DFT results

Crystal & Symmetry & Case & Functional & Result \\
\hline
Au3 Ge1 Sc4 & R-3m, no. 166 & (10-10)-oriented surface, 6.8 Å slab & r2SCAN meta-GGA & density of states within about 0.2 eV of the Fermi level 0.674 states/eV per atom \\
Ag1 S2 & Cc, no. 9 & arsenic at the sulfur position (As$_{S}$) (site 4 of 4), 1 out of 24 & r2SCAN meta-GGA & calculated widest gap near the Fermi level 1.229 eV; calculated gap between filled and empty levels 0.000 eV \\
Pt1 S3 Sn1 Te1 & P3m1, no. 156 & - & v2-sregTM & density of states within about 0.4 eV of the Fermi level 0.352 states/eV per atom \\
Hf1 N3 Nb1 Ti1 & P3m1, no. 156 & (11-20)-oriented surface, 7.7 Å slab & GGA-PBEsol & work function 3.40 eV \\
Ag4 Au7 Pd1 & P-1, no. 2 & - & OFR2 & density of states within about 0.4 eV of the Fermi level 0.279 states/eV per atom \\
N1 Pt1 V3 & C2/m, no. 12 & (100)-oriented surface, 8.8 Å slab & GGA-PBEsol & work function 4.88 eV \\
Se2 Te1 & - & bismuth at the tellurium position (Bi$_{Te}$) in a sheet, 1 out of 12 & WC & net spin moment of the cell 1 μB; largest spin moment on one atom 0.775 μB \\
Cd1 In4 P4 S1 & R3m, no. 160 & aluminum at the indium position (Al$_{In}$) (site 4 of 4), 1 out of 16 & r2SCAN meta-GGA & lattice constant a 4.155 Å; lattice constant c 51.00 Å; mean distance from the doped site to its 4 nearest neighbours 2.410 Å; change in volume per atom -1.186 % \\